Calculated properties

| formula | symmetry | theory | lowest optical phonon at the zone centre (negative if imaginary) [cm⁻¹] |
|---|---|---|---|
| tetragonal Ag4Ti | I4/m | EAM (force field) | 105.2 |
| trigonal BaP2Pt2Y | P-3m1 | DFT-PBEsol | 67.93 |
| rhombohedral OSiY | R-3m | MACE-MPA-0 (machine-learned potential) | 102.7 |
| triclinic FeGe3 | P-1 | MACE-MPA-0 (machine-learned potential) | 49.63 |
| cubic FeIrRhSc | F-43m | PET-OMat-S (machine-learned potential) | 141.2 |
| Mg6InBi5 | P-1 | PET-MAD-S 1.6 (machine-learned potential) | 24.84 |
| Cd4HgSeTe4 | Imm2 | DFT-PBEsol | 22.08 |
| orthorhombic Ga6HfTi5 | Immm | DFT-PBEsol | 77.62 |
| monoclinic Ge5Si | C2/m | PET-OMAD-S (machine-learned potential) | 60.46 |
| rhombohedral CoNiPd2 | R3m | PET-OMat-S (machine-learned potential) | 46.14 |
| trigonal Ca2RaSb2 | P-3m1 | PET-MAD-S 1.6 (machine-learned potential) | 48.74 |
| orthorhombic AgBi3Br2O4 | Amm2 | SevenNet-0 (machine-learned potential) | 26.96 |
| monoclinic AlGa2InSe6 | C2/c | DFT-PBEsol | -36.50 |
| tetragonal LiLuS2 | I41/amd | DFT-PBEsol | 77.02 |
| monoclinic Cd4HgS4Se | Cm | Stillinger-Weber (force field) | 63.82 |
| orthorhombic Cu6NiPt5 | Immm | PET-OMat-S (machine-learned potential) | 72.66 |
| monoclinic AuBaBiSe3 | P21/m | DFT-PBEsol | -34.99 |
| monoclinic C2MnSc2 | C2/m | MACE-MPA-0 (machine-learned potential) | 62.88 |
| tetragonal AlHf8 | I4/mmm | PET-OMat-S (machine-learned potential) | 72.88 |
| SrIr2As2 | I4/mmm | PET-OMat-S (machine-learned potential) | 83.21 |
| orthorhombic Cd2Mg2S5Zn | Imm2 | DFT-PBEsol | 42.93 |
| tetragonal CaCuY2 | P4/mmm | PET-OMAD-S (machine-learned potential) | 80.85 |
| orthorhombic Al4AuPdY2 | Amm2 | PET-MAD-S 1.6 (machine-learned potential) | 91.09 |
| IrPtSi | F-43m | DFT-PBEsol | 187.4 |